Calculated properties

Calculations on AgAlAuGaTe4 (#82) with HSE06 yield a calculated E_g of 1.19 eV.